Compound & Space group & Case & Method & Remark & E$_{vac}$ − E$_{CBM}$ [eV] & measured \\
\hline
monoclinic Mo1 O6 W1 & Pm, #6 & two-dimensional structure, 1-layer-thick film & DFT-LDA & doubtful & 7.4 & - \\
AlPS4 & I-4 & (100) surface, 11.1 Å film & DFT (r2SCAN) & - & 4.5 & - \\
orthorhombic Pb2 Se2 Sn1 Te1(010) surface & Imm2, #44 & 12.4 Å slab & AM05 & - & 3.5 & - \\
Janus SnSSe & - & two-dimensional structure, number of layers: 2 & PBE+D3(BJ) & doubtful & 5.5 & - \\
rhombohedral As1 Cd1 Ge1 P1(11-20) surface & R3m, #160 & 4.1 Å slab & DFT (PBEsol) & - & 4.4 & - \\
Al2TeSe & - & sheet & HSEsol & doubtful & 3.7 & - \\
monoclinic O5 Ta1 V1(010) surface & P2$_{1}$/m, #11 & 7.4 Å slab & DFT (PBEsol) & - & 4.9 & - \\
trigonal Ge2 S5 Sb1 Sc1 & P3m1, #156 & two-dimensional structure, 1-layer-thick film & rev-vdW-DF2 & doubtful & 5.7 & - \\
wurtzite AlN(10-10) surface & - & 8.1 Å slab & PBE+D3(BJ) & - & 3.1 & AlN (P63mc): electron affinity 1.9 eV \\
4H-ZnS(10-10) surface & P6$_{3}$mc, #186 & 16.7 Å slab & HSEsol & - & 3.7 & ZnS (phase not stated): electron affinity 3.9 eV (300 K) \\
LiSbSe2 & Cm & (010) surface, 11.4 Å film & RPBE & - & 4.4 & - \\
rutile-type CaBr$_{2}$(001) surface & - & 4.4 Å slab & SCAN & - & 2.3 & - \\